DFT results

NaIrS2 (P-3m1) was studied in r2SCAN+rVV10, where its magnetic moment equals 0.00 μB per atom.

LiMgRhCl6 (P2/m) (element: Li) was studied in r2SCAN, where its energy above rivals once emptied of Li equals 69 meV per atom.

RaNiMn2O6 (Cm) was studied in r2SCAN, where its density equals 5.94 g/cm³, its energy above competing phases equals 13 meV/atom and its cohesive energy equals 5.11 eV/atom.

Within PBE, KNbAs2 (I-42d) is found to have a calculated band gap of 0.32 eV.

Within r2SCAN+rVV10, Li4NbS2Cl3 (P-6m2) is found to have a volume of 15.8 Å³ per atom.

CsBr3 (cesium tribromide) (Pnma) was studied in G0W0 with the Bethe-Salpeter equation (from r2SCAN), where its energy of the lowest direct exciton by G0W0 and the Bethe-Salpeter equation equals 2.65 eV and its calculated binding energy of the exciton that the optical gap counts equals 2.00 eV.

Within r2SCAN, CsNaAs2O6 (C2) is found to have a formation energy of -1.61 eV per atom.

Li2AgGe (R-3m) was studied in r2SCAN, where its formation energy equals -0.32 eV per atom.

Hf2SnO6 (P21/c) was studied in r2SCANh, where its calculated least direct gap equals 5.03 eV, its calculated band gap with spin-orbit coupling equals 4.98 eV, its density equals 9.10 g/cm³ and its energy above competing phases equals 45 meV/atom.

BaSrTiO4 (Cmcm) was studied in r2SCAN, where its density equals 4.60 g/cm³, its energy above competing phases equals 33 meV/atom and its cohesive energy equals 6.12 eV/atom.

LuNiGa (P-62m) was studied in r2SCAN, where its calculated band gap equals 0.00 eV.

MgZn3Te4 (P-43m) was studied in r2SCAN+rVV10, where its magnetic moment equals 0.00 μB per atom.